Calculated properties

r²SCAN+rVV10 gives neutral C(N) in triclinic MnHgC4N4S4 (P1) (28-atom supercell, elemental reference states) (remark: doubtful: it includes the strain energy of another functional's geometry) an E_f of 3.37 eV.

DFT-r2SCAN gives the (010) surface of Cs4RhO4 (C2/m) (13.2 Å film) a ⟨dNN⟩ of 2.323 Å, a distance between the top and bottom atomic planes of the slab of 12.34 Å and a shortest interatomic distance d_min of 1.862 Å.

r²SCAN+D3(BJ) predicts that a 2D sheet of monoclinic HgPtCl6 (C2/m) (3-layer) has a VBM depth below vacuum of 7.03 eV.

DD-RSH-CAM gives cubic Rb3CrF6 (Fm-3m) a maximum site-projected spin moment of 2.650 μB.